Simulation summary

| Compound | System | Theory | Remark | Result |
|---|---|---|---|---|
| a-SiO2 (4.1 OH/nm²) | band of the antisymmetric C-H stretch of CH2 bonded to C and N (2 modes per cell) at the reacting site before the step O-H* + O-Hf(NEtMe)3* → (O)2Hf(NEtMe)2* + HNEtMe (earlier: Hf(NEtMe)4 binds at O-H and loses NEtMe as HNEtMe), slab model with a cell area of 1.5 nm² | DFT (PBEsol) | one small patch, and a learned potential made the glass | mean bond distance of the stretching bonds 1.112 Å |
| otherwise H-terminated Si(001)-2×1 | band of the Si-H stretch of SiH bonded to Ge and two Si (one mode per cell) at the reacting site after the step Si2H6(g) → Si2H5* + H* (at the two atoms of one dimer (bare Si and bare Ge)), slab model with a cell area of 2.4 nm² | rev-vdW-DF2 | the product may have lower forms | mean bond distance of the stretching bonds 1.506 Å |
| β-phase Si3N4 (0001) surface with areal densities of 6.0 NH2/nm² and 6.0 NH/nm² | band of the N-H stretch of weakly hydrogen-bonded NH bonded to two Si (2 modes per cell) at the reacting site before the step N-H* + MoCl5 → N-MoCl4* + HCl, slab model with a cell area of 1.5 nm² | DFT (PBEsol) | - | mean bond distance of the stretching bonds 1.040 Å |
| bare AlN(10-10) | band of the Al-O stretch of O bonded to Al and Mo (mixed with the Mo-O stretch of O bonded to Al and Mo; motion of the slab's own bonds; one mode per cell) at the reacting site after the step MoO2Cl2 → MoO2Cl* + Cl*, slab model with a cell area of 0.9 nm² | r2SCAN+rVV10 | the product may have lower forms | mean bond distance of the stretching bonds 1.758 Å; Cartesian force constant of the bonded pair projected onto the bond axis 14.5 eV/Å²; proportion of the band due to the named motion 34 % |
| hydroxylated α-Al2O3(0001) with a bridging OH density of 15.3 nm⁻² | band of the Al-O stretch of OH bonded to two Al and Hf (mixed with the motion of the slab's own bonds; bend of OH bonded to two Al; the lower in wavenumber of 2 such; one mode per cell) at the reacting site after the step O-H* + O-HfCl3* → (O)2HfCl2* + HCl (earlier: HfCl4 binds at O-H and loses Cl as HCl), slab model with a cell area of 1.4 nm² | rev-vdW-DF2 | the product may have lower forms | mean bond distance of the stretching bonds 1.883 Å |
| hydroxylated monoclinic HfO2(-111), with 2.3 terminal OH and 2.3 bridging OH per nm² | band of the antisymmetric Hf-O stretch of O bonded to C and two Hf (mixed with the skeletal bend at Hf bonded to seven O; one mode per cell) at the reacting site after the step O-H* + Hf(OMe)4 → O-Hf(OMe)3* + MeOH, 1.3 nm² cell | rev-vdW-DF2 | the product may have lower forms | mean bond distance of the stretching bonds 2.073 Å |
| hydroxylated rutile SnO2(110), with 4.7 terminal OH and 4.7 bridging OH per nm² | band of the O-H stretch of weakly hydrogen-bonded OH bonded to Sn (6 modes per cell), slab model with a cell area of 1.3 nm² | rev-vdW-DF2 | - | mean bond distance of the stretching bonds 0.980 Å |